## θ-Al2O3 (C2/m), Hf_Al, charge 0, spin 1/2, on the Al site with 6 O at a mean 1.93 Å, about Cs symmetry, nucleus: Al with 6 O at 1.84 to 2.00 Å, 4.39 Å from the atom with the most spin
HSE06 results
remark: the sign means little, as η is near 1
²⁷Al quadrupolar coupling constant: 4.36 MHz
EFG asymmetry parameter η: 0.94